Simulation summary

Task: estimate the an independent-particle absorption spectrum (r2SCAN+U+rVV10) result for RbMoBr3Cl3 in Cm.
Answer: theoretical maximum solar cell efficiency for a film 30 nm thick 9.8 %

Q: What does HSE06 give for Si2TeSe2 in Cc, monoclinic?
A: The computed band gap is 2.09 eV.